{"compound": "F-covered Si(111)", "system": "reaction H2(g) + F* → H* + HF(g) (exchange with a surface group; the two bonds swap partners) at a surface Si atom, 1.15 nm² cell", "method": "transition-state theory on rev-vdW-DF2//r²SCAN+rVV10", "remark": "not checked against measurements", "log rate (base 10, s⁻¹ per free site) with the gas at 1 Torr as the initial state, at 400 °C": -11.4, "log rate (base 10, s⁻¹ per free site) with the gas at 1 Torr as the initial state, at 600 °C": -7.8, "log rate (base 10, s⁻¹ per free site) with the gas at 1 Torr as the initial state, at 800 °C": -5.5, "log rate (base 10, s⁻¹ per free site) with the gas at 1 Torr as the initial state, at 1000 °C": -3.9}